- BeAgTlF4 (space group P21/m, no. 11): r²SCAN energy separation ΔE to the next valence band 0.00 eV